Antimony at the molybdenum position (Sb_Mo) in ordered Mo0.5W0.5S2 [P-6m2] (substituted fraction x = 1/4) was studied in PBE (remark: doubtful: it includes the strain energy of another functional's geometry), where its energy of substitution equals 5.85 eV.
Si substituting for P in AlGaNP [R3m] (1 in 7) was studied in r2SCAN+D3(BJ), where its energy of substitution equals 2.74 eV.
Within SevenNet-l3i5 (machine-learned potential), Hg substituting for Li in LiZnN [F-43m] (1 in 16) is found to have an energy of substitution of 4.50 eV.
Zinc at the platinum position (Zn_Pt) in PtNi3Al4 [C2/m] (substituted fraction x = 1/4) was studied in PBE (remark: doubtful: it includes the strain energy of another functional's geometry), where its energy of substitution equals 1.74 eV.
Copper at the cadmium position (Cu_Cd) in cadmium monosulfide [R3m] (1-in-16 doping, with -0.75% equibiaxial strain parallel to (111)) was studied in r2SCAN, where its energy of substitution equals 1.74 eV.
Within LDA, tin at the bismuth position (Sn_Bi) in InCo3BiS2 [R-3m] (substituted fraction x = 1/4) (remark: doubtful: it includes the strain energy of another functional's geometry) is found to have an energy of substitution of -0.84 eV.
Within RPBE+D3, cadmium at the indium position (Cd_In) in ordered In0.5Al0.5Sb [R3m] (substituted fraction x = 1/7) (remark: doubtful: it includes the strain energy of another functional's geometry) is found to have an energy of substitution of 0.55 eV.
Within PBEsol, N substituting for O in MgCr2O4 [I41/amd] (1 in 16) is found to have an energy of substitution of 3.38 eV.
Tantalum at the zirconium position (Ta_Zr) in ordered Hf0.5Zr0.5N [P4/mmm] (1-in-8 doping, with -0.8% equibiaxial strain parallel to (001)) was studied in LDA (remark: doubtful: it includes the strain energy of another functional's geometry), where its energy of substitution equals 1.69 eV.
Antimony at the silicon position (Sb_Si) in ordered Si0.75Ge0.25O2 [R-3] (substituted fraction x = 1/6) was studied in AM05 (remark: doubtful: it includes the strain energy of another functional's geometry), where its energy of substitution equals 6.13 eV.
Within r2SCAN, chlorine at the oxygen position (Cl_O) (site 1 of 2) in LuIn2GaO6 [R3] (substituted fraction x = 1/24) (remark: doubtful: it includes the strain energy of another functional's geometry) is found to have an energy of substitution of 3.87 eV.
Strontium at the lanthanum position (Sr_La) in α-ThSi2-type lanthanum disilicide (substituted fraction x = 1/10) was studied in PBEsol, where its energy of substitution equals 0.91 eV.